An ordered monolayer of the phosphonic acid C12H11O3P (R-PO(OH)2 → RPO3H* + H*, R = biphenyl-4-yl, H* on a surface anion) on bare monoclinic HfO2(-111) substrate was studied in rev-vdW-DF2 (remark: not checked against measurements; a small difference, which magnifies errors; at one density or more, a proton has passed between the heads, so the equation gives their average form), where its reaction energy ΔE_r per molecule inserted into the monolayer (from 2.29 to 4.58 molecules/nm², negative if downhill) equals -2.4 eV.